OFR2 predicts that Zr₂TaVNb₁₂ [Imm2] has a density of states within about 0.4 eV of the Fermi level of 1.473 states/eV per atom.

HSE06 predicts that NiZn₂Al₆ [P31m] has a density of states within about 0.4 eV of the Fermi level of 0.243 states/eV per atom.

HSE03+SOC predicts that a (11-20) film of Co2NiSi3 (about 8 Å thick ({110} on the underlying cubic axes)) has a density of states within about 0.2 eV of the Fermi level of 0.435 states/eV per atom.

PBEsol predicts that In5GaP4Sb2 [Cm] has a volume of 27 Å³ per atom.